Computed values

LiCu3MnSe4 [No. 215] was studied in r2SCAN with spin–orbit coupling, where its spin magnetization μ₀M equals 0.19 T.